cubic MnMg$_3$Tl$_4$F$_{12}$ in Im$\bar{3}$m, cubic / r2SCAN+U / mean electron mass 0.49 electron masses
monoclinic Mg$_3$Te$_2$O$_6$Br$_2$ in C2/m, monoclinic / r2SCAN+rVV10 / mean electron mass 0.76 electron masses
tetragonal Ag$_2$CaF$_8$ in I422, tetragonal / r2SCAN / mean electron mass 3.00 electron masses
rhombohedral In$_3$CaNa$_3$Cl$_8$ in R$\bar{3}$m, rhombohedral / r2SCAN+rVV10 / mean electron mass 0.61 electron masses